Simulation summary

Pt₂MoO₇ (C2)
functional: r²SCAN
net moment: 0.0 μB/atom

Sn2Ge2Sb5 (P3m1)
functional: r²SCAN+rVV10
net moment: 0.0 μB/atom

2H-MoSe₂
functional: r²SCAN+rVV10
net moment: 0.0 μB/atom

Heusler Rh₂MnAl
functional: r²SCAN
net moment: 0.0 μB/atom

NiAlSb (F-43m)
functional: r²SCAN+rVV10
net moment: 0.0 μB/atom

Co₃Sn₃As₄ (Fm-3m)
functional: r²SCAN+rVV10
net moment: 0.0 μB/atom

Mg4BAsSe4 (P63mc)
functional: r²SCAN+rVV10
net moment: 0.0 μB/atom

Cu₂Se₃ (P2₁/m)
functional: r²SCAN+rVV10
net moment: 0.0 μB/atom